Computed values

## non-crystalline InGaZnO4 formed by cooling at 270 kelvin per picosecond, Zn atom (bonded to 5 O; 2.89 Å from the defect) at interstitial H (charge -1; as H on metal; nearest metals Zn at 1.6 Å, In at 1.9 Å, Zn at 2.9 Å, In at 3.1 Å and Ga at 3.2 Å)
HSE06 on r²SCAN geometries results
remark: such values missed their lab check; a learned potential made the glass; usually not the lowest form at this charge
zinc-67 quadrupolar coupling C_Q: 16.1 MHz